Simulation summary

## MnFeAs (Pnma)
GGA-PBE results
density: 7.91 g/cm³
energy above competing phases: 30 meV/atom
cohesive energy: 4.08 eV/atom
states at Fermi level: 0.69 per eV per atom

## LiFe2F6 (P321)
r²SCAN results
remark: the magnetic order is undecided
largest atomic moment: 3.77 μB
magnetisation: 0.70 T
size of the spin polarisation at Fermi level: 1 %
lead of parallel spins over the best other order: -8 meV per magnetic atom

## Sr4Fe3MoO12 (C2/m)
r2SCAN+U results
volume: 12.3 Å³/atom

## RbCrTe (P4/nmm)
r2SCAN+rVV10 results
volume: 31.0 Å³/atom

## Ba2Al2ZrO7 (C2/c)
r²SCAN results
volume: 14.4 Å³/atom

## Ca2LaAl4B12 (P4/mmm)
GGA-PBE results
density: 3.09 g/cm³
cohesive energy: 5.46 eV/atom
states at Fermi level: 0.18 per eV per atom

## Pb2AlF4 (I4/mmm)
r²SCAN results
formation energy: -2.63 eV/atom

## HfVMo (Imma)
r²SCAN results
volume: 17.0 Å³/atom

## ReFe3Si2 (P-3m1)
r²SCAN results
volume: 11.8 Å³/atom

## CrV2O6 (Pc)
r2SCAN+U results
magnetic moment: 0.44 μB/atom

## CuHgPS4 (Pc)
r2SCAN+rVV10 results
volume: 20.2 Å³/atom

## K2RuSbO6 (R-3)
r²SCAN results
density: 4.40 g/cm³
energy above competing phases: 10 meV/atom
cohesive energy: 4.35 eV/atom

## GeAs (R3m)
r2SCAN+D4 results
formation energy: 0.04 eV/atom

## Ca2Hf5O12 (P-1)
GGA-PBE results
volume: 12.8 Å³/atom

## SmPd5Si (P4/mmm)
GGA-PBE results
formation energy: -0.78 eV/atom

## Li9Ge2 (C2/m)
GGA-PBEsol results
magnetic moment: 0.00 μB/atom

## K2Co(CO3)2 (P-1)
r2SCAN+rVV10 results
formation energy: -1.71 eV/atom

## La3In (Pmmn)
r²SCAN results
magnetic moment: 0.00 μB/atom

## BaLu2S4 (Pnma)
r2SCANh results
calculated band gap: 2.63 eV

## SrCl2·2H2O (C2/c)
r2SCAN+rVV10 results
formation energy: -1.72 eV/atom
lab value: formation enthalpy = -1438 kJ/mol for SrCl2(H2O)2 (298 K)

## Lu2MgO4 (Fd-3m)
r²SCAN results
density: 7.70 g/cm³
cohesive energy: 6.58 eV/atom

## CsAs4O6F (C2/m)
r2SCAN+rVV10 results
formation energy: -1.56 eV/atom

## Tl3VBr5 (P63/mcm)
r2SCAN+U results
density: 6.38 g/cm³
energy above competing phases: 45 meV/atom

## Cs3NbO2(O2)2 (P2)
r²SCAN results
formation energy: -1.86 eV/atom